DFT results

DFT-r2SCAN predicts that K2Fe2Si2O7(O2) (P-1, no. 2) has a net magnetization of 0.00 μB per atom.

r2SCAN+U gives Mn3ClF5 (Cmmm, no. 65) a density of 3.79 g/cc and a decomposition energy (negative if stable) of 37 meV per atom.

DFT-r2SCAN predicts that SrCoPd (P21/m) has a density of 6.29 g/cc, a decomposition energy (negative if stable) of 60 meV per atom, an atomization energy per atom of 3.88 eV/atom and a N(EF) of 0.46 per eV per atom.

DFT-HSE06 predicts that V(PO4)F (C2/c) has a calculated energy gap of 2.84 eV.

r2SCAN+U+rVV10 gives CoMoF7 (P1, no. 1) (remark: the magnetic order is undecided) a net magnetization of 0.00 μB per atom.

r2SCAN+U gives Sc2TiO5 (C2/m) a calculated energy gap of 2.89 eV.

DFT-r2SCAN predicts that K2NaMnH6 (P-3m1, no. 164) has a bulk modulus B of 14 GPa.

DFT-r2SCAN predicts that YAlB4 (P6/mmm) has a volume of 10.1 A^3/atom.